orthorhombic NiTi<sub>2</sub>O<sub>5</sub> (No. 63), (001) face, d<sub>slab</sub> = 4.9 Å / LDA+U / net magnetization: 0.25 Bohr magnetons per atom
monoclinic Ta<sub>7</sub>Mo (No. 12), substitutional Nb impurity at the Ta site (next to 8 Ta), site fraction 1/28 / PBEsol / length of lattice vector a: 6.519 Å / unit-cell parameter b: 13.13 Å / c: 3.241 Å / mean distance between the dopant and its 8 nearest neighbours: 2.823 Å / ΔV<sub>atom</sub>/V<sub>atom</sub>: -0.045 %
monoclinic SiS<sub>2</sub> (No. 14), substitutional In impurity at the Si site, 6.25% In doping / HSE06+D3(BJ) / calculated max. energy gap near E<sub>F</sub>: 3.133 eV / calculated HOMO-LUMO gap: 0.648 eV / net spin magnetic moment per cell: 1 μ_B / maximum local spin moment: 0.470 μ_B
SnGeO4 (Pmmm), Bi substituting for Sn (site 2 of 2), 1 in 6 / PBEsol+D3(BJ) (remark: doubtful: it includes the strain energy of another functional's geometry) / substitutional energy: 3.55 eV